Computed values

With HSE06, we obtain for Al1 Ga1 K2 Se4 (I-42m) a theoretical band gap Eg of 3.52 eV.

Calculations on Cs1 K2 Se4 V1 (Pnma) with HSE06 yield a theoretical band gap Eg of 2.12 eV.

With DD-RSH-CAM with spin-orbit coupling, we obtain for Ca1 Te4 Y2 (R-3m) a theoretical band gap Eg of 1.70 eV.

With HSE06, we obtain for K2 S5 Sn2 (C2/c) a theoretical band gap Eg of 2.35 eV. As measured, K2 S5 Sn2 (C2/c) has a band gap of 2.36 eV (monoclinic).

With HSE06, we obtain for ZnThN2 (R-3m) a theoretical band gap Eg of 1.42 eV.

Calculations on Ba1 Ca3 Li6 N8 P2 (P-3m1) with DD-RSH-CAM with spin-orbit coupling yield a theoretical band gap Eg of 2.82 eV.

With HSE06, we obtain for O8 S1 Sr9 (P-3m1) a theoretical band gap Eg of 3.02 eV.

With an optimally tuned hybrid with spin-orbit coupling, we obtain for B4AsP3 (I-42m) a theoretical band gap Eg of 1.97 eV.

Calculations on O3 Sn1 Zr1 (R-3) with HSE06 yield a theoretical band gap Eg of 3.16 eV.

With HSE06, we obtain for Bi30 Pb1 S8 Se40 Tc1 (P1) a theoretical band gap Eg of 0.72 eV.

With PBEsol, we obtain for As6 Ca20 Hg1 Pb1 Se18 Sn6 (P-31m) a theoretical band gap Eg of 0.84 eV.

Calculations on B1 Ba1 Be12 (Fm-3c) with r2SCAN yield a theoretical band gap Eg of 0.00 eV.